Computed values

Q: What does LAK on r2SCAN geometries give for an O atom (bonded to 1 In, 1 Ga and 1 Zn at 1.84 to 2.14 Å) in amorphous InGaZnO4 (cooled at 270 K/ps) (defect-free, quenched sample 4) (remark: such values missed their lab check; a learned potential made the glass)?
A: The quadrupole coupling C_Q of ¹⁷O is 3.79 MHz.